Calculated properties

Hf4ZrC2N3 in Imm2, +1% biaxial strain in the (001) plane
functional: PBE
unit cell dimension a: 3.297 angstrom
lattice parameter b: 4.635 angstrom
c-axis lattice parameter: 16.21 angstrom
theoretical density: 11.68 g/cm^3
nearest-neighbor distance averaged over all atoms: 2.281 angstrom
shortest Zr–neighbor distance in the first coordination shell: 2.318 angstrom

Lu2CoIn3 in P63/mmc, #194, non-spin-polarized
functional: PBEsol
unit cell dimension a: 5.748 angstrom
c-axis lattice parameter: 8.646 angstrom
theoretical density: 10.11 g/cm^3
nearest-neighbor distance averaged over all atoms: 2.851 angstrom

TeSe5 in P1, #1, under uniaxial strain of -2% in the [001] direction
functional: PBEsol
unit cell dimension a: 4.086 angstrom
lattice parameter b: 6.662 angstrom
c-axis lattice parameter: 6.534 angstrom
theoretical density: 5.742 g/cm^3
nearest-neighbor distance averaged over all atoms: 2.486 angstrom
shortest Se–neighbor distance in the first coordination shell: 2.444 angstrom

Ti3Mo5CN7 in Cm, #8, (010) in-plane biaxial strain of +1.2%
functional: PBE
unit cell dimension a: 10.05 angstrom
lattice parameter b: 5.696 angstrom
c-axis lattice parameter: 5.686 angstrom
theoretical density: 7.484 g/cm^3
nearest-neighbor distance averaged over all atoms: 2.164 angstrom
shortest Ti–neighbor distance in the first coordination shell: 2.135 angstrom

Co4FePt3 in I4/mmm, +1% biaxial strain in the (001) plane
functional: PBEsol
unit cell dimension a: 5.302 angstrom
c-axis lattice parameter: 7.151 angstrom
theoretical density: 14.49 g/cm^3
nearest-neighbor distance averaged over all atoms: 2.590 angstrom
shortest Fe–neighbor distance in the first coordination shell: 2.590 angstrom
maximum first-shell Fe–neighbour separation r_max: 2.651 angstrom

PbSnCTe in R3m, #160
functional: rev-vdW-DF2
unit cell dimension a: 3.519 angstrom
c-axis lattice parameter: 28.10 angstrom
theoretical density: 7.696 g/cm^3
nearest-neighbor distance averaged over all atoms: 2.399 angstrom
shortest Pb–neighbor distance in the first coordination shell: 2.407 angstrom
maximum first-shell Pb–neighbour separation r_max: 2.407 angstrom

Ba5Fe2Cr3O14 in Cm, #8
functional: PBE+U
unit cell dimension a: 10.05 angstrom
lattice parameter b: 5.809 angstrom
c-axis lattice parameter: 12.05 angstrom
cell angle beta (conventional cell): 91.20 deg

PtAgCuAl in Pmmm, #47
functional: PBE
unit cell dimension a: 3.634 angstrom
lattice parameter b: 3.900 angstrom
c-axis lattice parameter: 4.179 angstrom
theoretical density: 11.03 g/cm^3
nearest-neighbor distance averaged over all atoms: 2.665 angstrom

Hf2ZrS6 in P-3m1, +1.5% uniaxial strain along [1-100]
functional: PBE+D3(BJ)
unit cell dimension a: 3.655 angstrom
c-axis lattice parameter: 17.21 angstrom
theoretical density: 5.391 g/cm^3
nearest-neighbor distance averaged over all atoms: 2.547 angstrom
shortest S–neighbor distance in the first coordination shell: 2.543 angstrom
maximum first-shell S–neighbour separation r_max: 2.566 angstrom

Pb2SbTaO6 in Amm2, #38
functional: PBEsol
unit cell dimension a: 8.135 angstrom
lattice parameter b: 6.162 angstrom
c-axis lattice parameter: 6.145 angstrom
theoretical density: 8.766 g/cm^3
nearest-neighbor distance averaged over all atoms: 2.066 angstrom

CrSe2, sheet
functional: PBE
unit cell dimension a: 3.455 angstrom
nearest-neighbor distance averaged over all atoms: 2.489 angstrom
thickness between the outermost atoms: 2.978 angstrom
shortest Se–neighbor distance in the first coordination shell: 2.489 angstrom
maximum first-shell Se–neighbour separation r_max: 2.489 angstrom

ScAl3N4 in Cm, #8, (100) in-plane biaxial strain of +1%
functional: r²SCAN
unit cell dimension a: 20.76 angstrom
lattice parameter b: 3.235 angstrom
c-axis lattice parameter: 5.665 angstrom
theoretical density: 3.299 g/cm^3
nearest-neighbor distance averaged over all atoms: 1.910 angstrom
shortest N–neighbor distance in the first coordination shell: 1.842 angstrom